strontium gallium silicide (Sr5Ga5Si) [P-6m2] by PET-MAD-S 1.6 (machine-learned potential) => lowest zone-center optical phonon frequency (negative if imaginary) 66.56 cm⁻¹
CCl3F3Si [C2/m] by rVV10 => lowest zone-center optical phonon frequency (negative if imaginary) 21.86 cm⁻¹